DFT results

Compound & Symmetry & Theory & Result \\
\hline
MoSiSb & I4mm & PBEsol & elastic constant C13 81.99 GPa; elastic constant C33 201.5 GPa; elastic constant C44 71.80 GPa; Drude plasma energy (mean over directions) 5.957 eV; Drude plasma energy (in the basal plane) 5.555 eV; Drude plasma energy (along c) 6.689 eV \\
KICl2 & R-3m & LDA & elastic constant C13 12.33 GPa; elastic constant C33 20.84 GPa; elastic constant C44 10.97 GPa; Poisson's ratio (Hill average) 0.336; longitudinal speed of sound in a polycrystal 2.784 km/s; transverse speed of sound in a polycrystal 1.383 km/s \\
Ca3Li2Zn2P4 & P-3m1 & HSE06 & elastic constant C13 28.95 GPa; elastic constant C33 101.5 GPa; elastic constant C44 43.48 GPa; Poisson's ratio (Hill average) 0.193; longitudinal speed of sound in a polycrystal 6.367 km/s; transverse speed of sound in a polycrystal 3.927 km/s \\
Ga2SiSe & I-42d & LDA & elastic constant C13 50.56 GPa; elastic constant C33 102.9 GPa; elastic constant C44 44.79 GPa; Poisson's ratio (Hill average) 0.278; longitudinal speed of sound in a polycrystal 5.044 km/s; transverse speed of sound in a polycrystal 2.797 km/s \\
NiAuAl2 & P3m1 & HSE06 & elastic constant C13 95.84 GPa; elastic constant C33 225.8 GPa; elastic constant C44 47.99 GPa; Poisson's ratio (Hill average) 0.375; longitudinal speed of sound in a polycrystal 4.341 km/s; transverse speed of sound in a polycrystal 1.942 km/s \\
TaVCrRu & P4mm & PBEsol & elastic constant C13 165.5 GPa; elastic constant C33 462.7 GPa; elastic constant C44 74.14 GPa; Poisson's ratio (Hill average) 0.327; longitudinal speed of sound in a polycrystal 5.807 km/s; transverse speed of sound in a polycrystal 2.947 km/s \\
SrMgZn2 & R3m & PBEsol & elastic constant C13 19.99 GPa; elastic constant C33 40.39 GPa; elastic constant C44 15.24 GPa; Drude plasma energy (mean over directions) 5.132 eV; Drude plasma energy (in the basal plane) 5.706 eV; resistivity times mean free path, ρλ (mean over directions) 13.98 10⁻¹⁶ Ω m² \\
InPbSb2 & R-3m & PBEsol & elastic constant C13 47.94 GPa; elastic constant C33 66.68 GPa; elastic constant C44 36.34 GPa; Poisson's ratio (Hill average) 0.340; longitudinal speed of sound in a polycrystal 3.139 km/s; transverse speed of sound in a polycrystal 1.544 km/s \\
GaB2P2Sb & P3m1 & BEEF-vdW & elastic constant C13 36.24 GPa; elastic constant C33 247.3 GPa; elastic constant C44 71.72 GPa; Poisson's ratio (Hill average) 0.187; Vickers hardness (empirical estimate) 11.77 GPa; longitudinal speed of sound in a polycrystal 6.731 km/s \\
NaLiZnSe2 & P3m1 & LDA & elastic constant C13 21.23 GPa; elastic constant C33 55.49 GPa; elastic constant C44 19.25 GPa; Poisson's ratio (Hill average) 0.269; longitudinal speed of sound in a polycrystal 4.025 km/s; transverse speed of sound in a polycrystal 2.262 km/s \\
Zr2TiPt & P4/mmm & PBEsol & elastic constant C13 111.3 GPa; elastic constant C33 175.6 GPa; elastic constant C44 68.98 GPa; Poisson's ratio (Hill average) 0.331; longitudinal speed of sound in a polycrystal 4.730 km/s; transverse speed of sound in a polycrystal 2.376 km/s \\
Ti2NbSb & P4/mmm & PBEsol & elastic constant C13 82.55 GPa; elastic constant C33 279.8 GPa; elastic constant C44 76.05 GPa; Drude plasma energy (mean over directions) 3.928 eV; Drude plasma energy (in the basal plane) 3.675 eV; Drude plasma energy (along c) 4.389 eV \\
Ga2TeSe & P4mm & HSE06 & elastic constant C13 16.68 GPa; elastic constant C33 63.04 GPa; elastic constant C44 12.22 GPa; Poisson's ratio (Hill average) 0.277; longitudinal speed of sound in a polycrystal 3.657 km/s; transverse speed of sound in a polycrystal 2.031 km/s \\
Mn4Al3Si & P4/mmm & PBEsol & elastic constant C13 161.3 GPa; elastic constant C33 194.3 GPa; elastic constant C44 132.3 GPa; largest spin moment on one atom 1.936 μB; Poisson's ratio (Hill average) 0.317; longitudinal speed of sound in a polycrystal 6.942 km/s \\
Sn5C4Ge & I-4 & PBEsol & elastic constant C13 77.94 GPa; elastic constant C33 174.0 GPa; elastic constant C44 91.44 GPa; Poisson's ratio (Hill average) 0.237; Vickers hardness (empirical estimate) 10.51 GPa; longitudinal speed of sound in a polycrystal 5.527 km/s \\
ScAu2Sb & I4/mmm & PBEsol & elastic constant C13 99.36 GPa; elastic constant C33 149.1 GPa; elastic constant C44 18.59 GPa; Drude plasma energy (mean over directions) 5.864 eV; Drude plasma energy (in the basal plane) 5.212 eV; Drude plasma energy (along c) 6.987 eV \\